formula  system  theory  remark  result
pristine (111) facet of Pt  ordered monolayer of the sulfonic acid C4H10O3S (R-SO3H → RSO3* + ½ H2, R = butyl), coverage 4.28 molecules nm⁻², 2 per surface cell  rev-vdW-DF2  not checked against measurements  bare-surface work function Φ0 5.99 eV
amorphous oxide with a metal composition of In:Ga:Zn = 5:1:6  O atom (bonded to 2 In and 2 Zn; 3.33 Å from the defect) (the higher in coupling of 2 such) at an O vacancy (charge +2; the missing O was bonded to 2 In and 2 Zn; nearest metals In at 2.2 Å, Zn at 2.5 Å, Zn at 2.5 Å, Zn at 2.9 Å and Zn at 3.2 Å)  r2SCAN  such values missed their lab check; a learned potential made the glass; includes a lasting rearrangement of the glass  ¹⁷O quadrupole coupling C_Q (eQV_zz/h) 3.63 MHz; quadrupolar asymmetry 0.53
decomposition of Al(CH3)2Cl* to Al(CH3)Cl* + CH3* on Al-terminated Al3Ti(110) with an overlayer of 17.1 Al atoms nm⁻²  in-plane cell area 1.4 nm²  rev-vdW-DF2  the barrier may be too high, as the path starts above the reactants' lowest state  Al-C bond length in the transition state (breaking bond) 2.50 Å; abs(ν_imag) at the TS, rigid slab 92 cm-1; net Bader charge on the adsorbate in the activated complex -0.98 e; zero-point vibrational energy correction to the forward reaction barrier -0.02 eV
rearranged model of OH-containing a-InGaZnO4 with HCl adsorbed at an areal density of 5.2 nm⁻²  surface area of 1.16 nm² per cell  HSE06//r²SCAN+rVV10  a rebuilt layer, which a real surface needn't reach; one patch of a glass that a learned potential made  surface-modification-induced change in vacuum level relative to the electrostatic potential at the slab center 1.18 eV
amorphous Ga-Zn oxide (Ga:Zn = 1:1)  O atom (bonded to 2 Ga and 1 Zn; 2.75 Å from the defect) at interstitial H (charge -1; as H on metal; nearest metals Zn at 1.6 Å, Zn at 1.8 Å, Ga at 3.1 Å, Ga at 3.1 Å and Zn at 3.3 Å)  r2SCAN  such values missed their lab check; a learned potential made the glass; usually not the lowest form at this charge  ¹⁷O quadrupole coupling C_Q (eQV_zz/h) 5.07 MHz; quadrupolar asymmetry 0.43
gaseous Hf(NMe2)3(NSi2H6)  name: tris(dimethylamido)(disilylamido)hafnium  ωB97M-V without VV10//ωB97X-D3(BJ)  not checked against measurements  mean static electronic polarizability volume α′ 30.4 Å^3
Sn/1T-HfS2 monolayer (single adatom)  adsorbed without reacting with the surface  r²SCAN+rVV10  this method missed its lab check  adatom binding energy Eb, free-atom reference (positive = bound) 1.99 eV
Si–H bond breaking in the silicon cluster model Si(SiH3)F2–H by neutral HF and the H3O⁺ cation in aqueous solution  extra explicit H2O: 3, etchant: 1 mol/L, preassociated, mechanism: associative  LC-ωPBE-D3(BJ)/SMD//B3LYP-D4  this method missed its lab check; in ωB97M-V/SMD it lies below a neighboring minimum, so is no barrier from that side  ΔG_TS1 referenced to the separate reactants (Si–F bond making and H transfer, T = 25 °C) 38.1 kJ mol⁻¹